Calculated properties

| Formula | Symmetry | Case | Theory | Remark | Isotropic component of the aluminum-27 hyperfine interaction [MHz] | Axial part b of the aluminum-27 hyperfine interaction (A∥ = A_iso + 2b) [MHz] |
|---|---|---|---|---|---|---|
| θ-Al2O3 | C2/m | F on O's site, charge 0, spin 1/2, on the O site with 3 Al at a mean 1.79 Å, about Cs symmetry, nucleus: Al with 3 O at 1.75 to 1.81 Å and 1 F at 1.97 Å, with the most spin, mean of 2 alike | PBEsol on HSE06 geometries | this charge is never the stable one; the isotropic part lacks core polarization | 518 | 23.9 |
| wurtzite AlN | - | point defect N_Al, charge -2, spin 1, about Cs symmetry, nucleus: Al with 4 N at 1.86 to 1.93 Å, 2.41 Å from the atom with the most spin, mean of 2 alike | HSE | the isotropic part lacks core polarization | 25.2 | 2.26 |